DFT results

When SnSiC2 (space group P3m1) is calculated with LDA, the single-crystal elastic constant C13 is 56.19 GPa, the single-crystal elastic constant C33 is 448.2 GPa and the single-crystal elastic constant C44 is 111.6 GPa.
When MgHg$_{3}$Zn$_{2}$S$_{6}$ (space group P3m1) is calculated with PBE, the single-crystal elastic constant C13 is 38.80 GPa, the single-crystal elastic constant C33 is 102.5 GPa, the single-crystal elastic constant C44 is 17.43 GPa, the Poisson's ratio (Hill) is 0.345, the speed of sound (longitudinal, polycrystalline) is 3.854 km/s and the shear sound speed (polycrystalline) is 1.875 km/s.
When AlB2-type tantalum diboride is calculated with PBE, the single-crystal elastic constant C13 is 201.0 GPa, the single-crystal elastic constant C33 is 455.0 GPa, the single-crystal elastic constant C44 is 211.3 GPa, the Poisson's ratio (Hill) is 0.231, the speed of sound (longitudinal, polycrystalline) is 6.861 km/s and the shear sound speed (polycrystalline) is 4.060 km/s.
We ran r2SCAN on Sc$_{3}$In$_{2}$N$_{5}$ (space group I4/mmm) and found that its single-crystal elastic constant C13 is 129.1 GPa, its single-crystal elastic constant C33 is 329.2 GPa, its single-crystal elastic constant C44 is 146.7 GPa, its Poisson's ratio (Hill) is 0.229, its speed of sound (longitudinal, polycrystalline) is 7.896 km/s and its shear sound speed (polycrystalline) is 4.681 km/s.
We ran PBE on GePb$_{3}$ (space group P-4m2) and found that its single-crystal elastic constant C13 is 26.21 GPa, its single-crystal elastic constant C33 is 38.91 GPa and its single-crystal elastic constant C44 is 12.74 GPa.
When In$_{2}$SeS (space group P-6m2) is calculated with PBE+D3(BJ), the single-crystal elastic constant C13 is 13.81 GPa, the single-crystal elastic constant C33 is 35.95 GPa and the single-crystal elastic constant C44 is 10.34 GPa.
When NiAs-type molybdenum mononitride (space group P6$_{3}$/mmc) is calculated with PBE, the single-crystal elastic constant C13 is 224.9 GPa, the single-crystal elastic constant C33 is 571.5 GPa and the single-crystal elastic constant C44 is 77.40 GPa.
We ran PBE on Mg$_{5}$HgSe$_{2}$Te$_{4}$ (space group P3m1) and found that its single-crystal elastic constant C13 is 25.00 GPa, its single-crystal elastic constant C33 is 58.48 GPa, its single-crystal elastic constant C44 is 11.61 GPa, its Poisson's ratio (Hill) is 0.341, its speed of sound (longitudinal, polycrystalline) is 3.564 km/s and its shear sound speed (polycrystalline) is 1.751 km/s.
We ran optB88-vdW on MoSeTe (space group P6$_{3}$mc) and found that its single-crystal elastic constant C13 is 12.33 GPa, its single-crystal elastic constant C33 is 47.18 GPa, its single-crystal elastic constant C44 is 12.29 GPa and its Poisson's ratio (Hill) is 0.244.
We ran PBE on CdPdO$_{2}$ (space group P4/mmm) and found that its single-crystal elastic constant C13 is 64.52 GPa, its single-crystal elastic constant C33 is 126.6 GPa, its single-crystal elastic constant C44 is 7.33 GPa and its Poisson's ratio (Hill) is 0.403.
When Ag$_{2}$Cl (space group P-3m1) is calculated with PBE, the single-crystal elastic constant C13 is 49.51 GPa, the single-crystal elastic constant C33 is 127.2 GPa, the single-crystal elastic constant C44 is 10.46 GPa, the Poisson's ratio (Hill) is 0.392, the speed of sound (longitudinal, polycrystalline) is 3.155 km/s and the shear sound speed (polycrystalline) is 1.331 km/s.
When HfGeN$_{2}$ (space group P4/mmm) is calculated with PBEsol, the single-crystal elastic constant C13 is 110.3 GPa, the single-crystal elastic constant C33 is 388.3 GPa, the single-crystal elastic constant C44 is 46.91 GPa, the Poisson's ratio (Hill) is 0.321, the speed of sound (longitudinal, polycrystalline) is 5.614 km/s and the shear sound speed (polycrystalline) is 2.882 km/s.
We ran PBE on hcp Al (space group P63/mmc) and found that its single-crystal elastic constant C13 is 53.35 GPa, its single-crystal elastic constant C33 is 107.4 GPa, its single-crystal elastic constant C44 is 10.05 GPa, its Poisson's ratio (Hill) is 0.379, its speed of sound (longitudinal, polycrystalline) is 6.217 km/s and its shear sound speed (polycrystalline) is 2.748 km/s. Experiment gives Al (Fm-3m) a longitudinal speed of sound of 6.4 km/s (isotropic material) and a transverse speed of sound of 3143 m/s (direct shear wave propagation). Experiment gives Al (fcc, Fm-3m) a Poisson's ratio of 0.33.
We ran PBEsol on WNi (space group P4/mmm) and found that its single-crystal elastic constant C13 is 214.4 GPa, its single-crystal elastic constant C33 is 387.9 GPa, its single-crystal elastic constant C44 is 170.9 GPa, its Poisson's ratio (Hill) is 0.321, its speed of sound (longitudinal, polycrystalline) is 5.322 km/s and its shear sound speed (polycrystalline) is 2.733 km/s.
We ran PBE on δ-AuSn (space group P6$_{3}$/mmc) and found that its single-crystal elastic constant C13 is 53.38 GPa, its single-crystal elastic constant C33 is 136.8 GPa and its single-crystal elastic constant C44 is 24.62 GPa.
We ran LDA on InBNP (space group P-6m2) and found that its single-crystal elastic constant C13 is 8.61 GPa, its single-crystal elastic constant C33 is 23.21 GPa, its single-crystal elastic constant C44 is 3.03 GPa and its Poisson's ratio (Hill) is 0.332.
We ran PBE on Al2AsSb (space group P-4m2) and found that its single-crystal elastic constant C13 is 41.62 GPa, its single-crystal elastic constant C33 is 88.33 GPa, its single-crystal elastic constant C44 is 42.27 GPa, its Poisson's ratio (Hill) is 0.255, its empirical Vickers hardness estimate is 5.072 GPa and its speed of sound (longitudinal, polycrystalline) is 5.119 km/s.
We ran r2SCAN on LuInGa$_{2}$O$_{6}$ (space group P-3m1) and found that its single-crystal elastic constant C13 is 149.4 GPa, its single-crystal elastic constant C33 is 284.9 GPa, its single-crystal elastic constant C44 is 108.4 GPa, its Poisson's ratio (Hill) is 0.312, its speed of sound (longitudinal, polycrystalline) is 6.404 km/s and its shear sound speed (polycrystalline) is 3.346 km/s.
We ran r2SCAN on Ga2InAlO6 (space group P-3m1) and found that its single-crystal elastic constant C13 is 129.9 GPa, its single-crystal elastic constant C33 is 332.3 GPa, its single-crystal elastic constant C44 is 107.8 GPa, its Poisson's ratio (Hill) is 0.330, its speed of sound (longitudinal, polycrystalline) is 7.337 km/s and its shear sound speed (polycrystalline) is 3.697 km/s.
When VWN$_{2}$ (space group P-3m1) is calculated with PBEsol, the single-crystal elastic constant C13 is 204.5 GPa, the single-crystal elastic constant C33 is 867.3 GPa, the single-crystal elastic constant C44 is 289.4 GPa, the Poisson's ratio (Hill) is 0.234, the speed of sound (longitudinal, polycrystalline) is 7.730 km/s and the shear sound speed (polycrystalline) is 4.553 km/s.
We ran PBE on ScInN$_{2}$ (space group R-3m) and found that its single-crystal elastic constant C13 is 88.83 GPa, its single-crystal elastic constant C33 is 339.4 GPa, its single-crystal elastic constant C44 is 76.88 GPa, its Poisson's ratio (Hill) is 0.264, its speed of sound (longitudinal, polycrystalline) is 7.023 km/s and its shear sound speed (polycrystalline) is 3.978 km/s.
We ran PBEsol on Al$_{5}$PAs$_{4}$ (space group R3m) and found that its single-crystal elastic constant C13 is 39.69 GPa, its single-crystal elastic constant C33 is 145.7 GPa, its single-crystal elastic constant C44 is 35.76 GPa, its Poisson's ratio (Hill) is 0.271, its empirical Vickers hardness estimate is 6.133 GPa and its speed of sound (longitudinal, polycrystalline) is 6.119 km/s.
When BaNa$_{2}$S$_{2}$ (space group P-3m1) is calculated with PBE, the single-crystal elastic constant C13 is 22.61 GPa, the single-crystal elastic constant C33 is 55.15 GPa, the single-crystal elastic constant C44 is 23.31 GPa, the Poisson's ratio (Hill) is 0.250, the speed of sound (longitudinal, polycrystalline) is 4.529 km/s and the shear sound speed (polycrystalline) is 2.617 km/s.
When Zn3SSeTe (space group #156) is calculated with PW91, the single-crystal elastic constant C13 is 33.75 GPa, the single-crystal elastic constant C33 is 102.3 GPa, the single-crystal elastic constant C44 is 18.76 GPa, the Poisson's ratio (Hill) is 0.318, the speed of sound (longitudinal, polycrystalline) is 4.204 km/s and the shear sound speed (polycrystalline) is 2.171 km/s.